Calculated properties

An O atom (bonded to 1 In, 1 Ga and 1 Zn; 1.94 Å from the defect) at interstitial H (charge +1; as a hydroxyl; nearest metals Ga at 2.3 Å, Zn at 2.5 Å, Zn at 2.5 Å, In at 2.6 Å and Zn at 2.7 Å) in amorphous form of InGaZnO4 was studied in DFT (r2SCAN) (remark: not checked against measurements; a learned potential made the glass; without the cell's charged background, about 0.2 eV higher per unit of positive charge; with the core hole its sign may differ), where its O 1s XPS binding energy shift (initial-state approximation) referenced to the mean of all O sites in the defect-free film equals 0.21 eV and its initial-state O 1s core-level binding energy shift relative to the same atom in the defect-free structure equals 0.19 eV.